Simulation summary

Crystal & Space group & System & Method & Result \\
\hline
orthorhombic Pb₂Sb₂O₄BrCl & Amm2, #38 & - & MACE-MPA-0 (machine-learned potential) & bulk modulus B0 50 GPa \\
Si3GeSn2 & I-4m2 & +1% biaxial strain in the (001) plane & PBEsol & strain energy 1.600 meV per atom; average in-plane stress (tensile positive) 1.102 GPa \\
triclinic PSe₂S₃F & P1, #1 & - & rVV10 & volume 24.4 Å³/atom \\
triclinic Al₂CdSeTe₃ & P1, #1 & ε_[010] = -1.5%, uniaxial & r2SCAN & strain energy 0.672 meV per atom; σ (uniaxial, tension positive) -0.457 GPa \\
Mg2HgZnTe4 & Pmm2 & -0.8% biaxial strain in the (100) plane & PBEsol & strain energy 0.879 meV per atom; average in-plane stress (tensile positive) -0.547 GPa \\
hexagonal CuLuO₂ & P6₃/mmc, #194 & (101̄0)-plane biaxial strain: -1.5%, cell clamped out of plane & DD-RSH-CAM & computed band gap Eg 5.00 eV \\
Ag2InBSe4 & I-4 & - & PET-OMat-S (machine-learned potential) & c44 21.13 GPa; Hill-averaged Poisson ratio 0.354; vL (polycrystal) 3.690 km s⁻¹; S-wave velocity of the polycrystalline material 1.756 km s⁻¹; Debye temperature ΘD from the average sound velocity 203.4 K \\
triclinic Mo₂SSe₃ & P1̄, #2 & - & rVV10 & ΔHf -0.58 eV/atom \\